DFT results

the reaction Rh(MeCp)(chd)* → Rh(MeCp)* + chd* on Rh(211) precovered with 11.2 H per nm², 1.78 nm² cell, chd: 1,3-cyclohexadiene by optB88-vdW//rev-vdW-DF2 (remark: the same calculation in rev-vdW-DF2 missed its lab check on clean surfaces' barriers; an adsorbate's ring lies on the surface, and has nearly left its metal; DFT didn't follow the whole path; an earlier saddle may be higher) → energy barrier for the surface reaction from the adsorbed initial state 0.87 eV
the reaction SiH(CH3)3* → Si(CH3)3* + H* on Mo(110) precovered with 10.7 O per nm², 1.12 nm² cell by optB88-vdW//rev-vdW-DF2 (remark: the same calculation in rev-vdW-DF2 missed its lab check on clean surfaces' barriers; the layer has a lower arrangement that the search missed; the barrier may be too high, as the path starts above the reactants' lowest state; the saddle has no imaginary mode on a rigid slab) → energy barrier for the surface reaction from the adsorbed initial state 0.97 eV
bond-breaking step CH3CH2I* → CH3CHI* + H* on iodine-precovered iridium (111), 4.8 I nm⁻², 1.03 nm² cell by rev-vdW-DF2 (remark: this method missed its lab check on clean surfaces' barriers) → energy barrier for the surface reaction from the adsorbed initial state 0.98 eV, transition-state energy referenced to the vapour-phase reactant 0.39 eV, difference in gas-referenced transition-state energy between the covered and clean surfaces (covered − clean) 0.76 eV
elementary step CH3OH* → CH3* + OH* over Ru(0001) at a (Cp) precoverage of 1.9 per nm², 1.59 nm² cell by optB88-vdW//rev-vdW-DF2 (remark: the same calculation in rev-vdW-DF2 missed its lab check on clean surfaces' barriers) → energy barrier for the surface reaction from the adsorbed initial state 1.59 eV, reverse barrier referenced to the products adsorbed separately 2.39 eV, transition-state energy referenced to the vapour-phase reactant 0.96 eV